Computed values

DFT-r2SCAN predicts that Pd$_{14}$TiHf in P4/mmm has a volume of 15.2 Å³/atom.